Calculated properties

[DFT-PBE] GeSiO4 (P321): me* = 0.57 m_e
[DFT (r2SCAN)] ZrGeSi2O8 (C2/m), at 4 GPa: me* = 1.12 m_e